DFT results

crystal & space group & case & method & remark & result \\
\hline
CaFe4Al8 & C2/m & neutral Al vacancy (14-fold site), 26-atom cell & DFT-HSE06 & - & DOS near E$_F$ (about ±0.4 eV) 0.306 states/eV per atom; spin polarisation of the electronic states near the Fermi level -16.35 %; net magnetic moment of the simulation cell (spin only) 18.63 μB; largest on-site spin moment 2.619 μB \\
Mg$_{14}$InBi & P4/mmm & neutral vacant magnesium site (site 1 of 5), 32 atoms/cell & SOGGA & - & DOS near E$_F$ (about ±0.4 eV) 0.396 states/eV per atom \\
Ta$_4$B$_3$Sn & P6$_3$/mmc & - & HSE03 & - & DOS near E$_F$ (about ±0.4 eV) 0.214 states/eV per atom \\
Ca2Zn4Ga3Si & P-4m2 & Al substituting for Zn (site 3 of 3), 1 in 12 & DFT-PBEsol & - & DOS near E$_F$ (about ±0.4 eV) 0.299 states/eV per atom \\
SrRu$_2$Ge$_2$ & I4/mmm & - & r2SCAN+rVV10 & - & DOS near E$_F$ (about ±0.4 eV) 0.455 states/eV per atom \\
YRuGa$_3$ & Pm$\bar{3}$m & germanium atom occupying a gallium lattice site (14-fold site), 1 of 18 replaced & DFT-PBEsol & - & DOS near E$_F$ (about ±0.4 eV) 0.394 states/eV per atom \\
Zr$_2$TiN$_2$ & C2/m & neutral vacant zirconium site (4-fold site), 30 atoms/cell & DFT-r2SCAN & - & DOS near E$_F$ (about ±0.4 eV) 0.435 states/eV per atom \\
TiAl (titanium aluminide) & Pmma & hafnium atom occupying a titanium lattice site (next to 6 Al and 6 Ti), 1 of 16 replaced & optB86b-vdW & - & DOS near E$_F$ (about ±0.4 eV) 0.997 states/eV per atom \\
ordered Ga$_{0.75}$Al$_{0.25}$P$_{0.5}$Sb$_{0.5}$ & P3m1 & - & DFT-HSE06 & - & DOS near E$_F$ (about ±0.4 eV) 0.030 states/eV per atom \\
Hf$_2$Ti$_2$Cr$_3$N$_7$ & R3m & arsenic atom occupying a nitrogen lattice site (site 6 of 7), 14.3% As doping & DFT-r2SCAN & doubtful & DOS near E$_F$ (about ±0.4 eV) 0.326 states/eV per atom; spin polarisation of the electronic states near the Fermi level -30.95 %; net magnetic moment of the simulation cell (spin only) 6.076 μB; largest on-site spin moment 2.574 μB \\
Sc$_6$FeZn$_5$ & Immm & - & DFT-r2SCAN & - & DOS near E$_F$ (about ±0.4 eV) 0.617 states/eV per atom \\
Ca$_2$Pd$_2$Cu & C2/m & platinum atom occupying a palladium lattice site, 1 of 12 replaced & DFT-PBEsol & doubtful: it relaxed to a cell whose proportions differ from the given one's by over 8% & DOS near E$_F$ (about ±0.4 eV) 0.366 states/eV per atom \\